trigonal Ag1 Ga1 Zn1 (P3m1, No. 156)
functional: DFT-LDA
remark: doubtful: it includes the strain energy of another functional's geometry
E$_f$: 0.01 eV per atom

rhombohedral Ba1 F6 Re1(11$\bar{2}$0) (R$\bar{3}$m, No. 166), 7.5 Å thick
functional: HISS
maximum site-projected spin moment: 1.800 Bohr magnetons

Ba2SiSe5 (Cm)
functional: r2SCAN meta-GGA
electron effective mass: 0.99 m₀

TiPt7 (C2/m)
functional: HISS
density of states within about 0.4 eV of the Fermi energy: 0.571 states/eV per atom

trigonal Ag2 Ge2 La1 Sr1 (P$\bar{3}$m1, No. 164)
functional: PET-OMAD-S (machine-learned potential)
remark: doubtful: it relaxed to a cell whose proportions differ from the given one's by over 8%
lowest optical phonon frequency at Γ (imaginary shown as negative): 54.70 cm-1

triclinic Ag3 Br2 Cl2(110) (P$\bar{1}$, No. 2), 9.2 Å thick
functional: vdW-DF2
surface energy per unit area: 0.30 J/m²

2H-molybdenum ditelluride (P6$_3$/mmc, No. 194)
functional: DFT (PBEsol)
theoretical largest energy gap near the Fermi level: 0.719 eV
theoretical ε(lowest unoccupied) − ε(highest occupied): 0.719 eV
lab value: band gap = 1.0 eV (2H, bulk, indirect)

Al2 Ru3 W1, (110) film, approximately 8 Å thick, {110} in cubic notation, with nickel replacing the outermost aluminum
functional: HSE06 hybrid DFT
vacuum work function: 4.93 eV

Cu8Si (I4/mmm), (100) surface, 3.8 Å film
functional: HSE06 hybrid DFT
theoretical band gap: 0.00 eV

Co3IrAl2Ga2 (Pmmm)
functional: optB86b-vdW
theoretical band gap: 0.00 eV

CaNi5 (P6/mmm), neutral H interstitial, 36-atom cell
functional: HISS
density of states within about 0.4 eV of the Fermi energy: 0.215 states/eV per atom
near-E$_F$ spin polarization: -16.51 %
total spin magnetic moment of the cell: 21.57 Bohr magnetons
maximum site-projected spin moment: 0.929 Bohr magnetons

triclinic Mn1 S4 V1 (P$\bar{1}$, No. 2)
functional: rVV10
remark: doubtful
mean atomic volume: 17.9 A^3/atom

tetragonal C1 Hf1 N2 Zr2(110) (I4/mmm, No. 139), 11.4 Å thick
functional: r2SCAN meta-GGA
surface energy per unit area: 1.68 J/m²

ScPd6Pb2 (P-62m)
functional: HSE06 hybrid DFT
density of states within about 0.4 eV of the Fermi energy: 0.229 states/eV per atom

orthorhombic As1 Ge11 Nb12 Sc8 (Imm2, No. 44)
functional: HSE06 hybrid DFT
density of states within about 0.4 eV of the Fermi energy: 0.398 states/eV per atom

rhombohedral Ca2 Pd3 Si1 (R$\bar{3}$m, No. 166), point defect Ge$_{\mathrm{Si}}$, 12.5% Ge substitution
functional: r2SCAN meta-GGA
density of states within about 0.4 eV of the Fermi energy: 0.338 states/eV per atom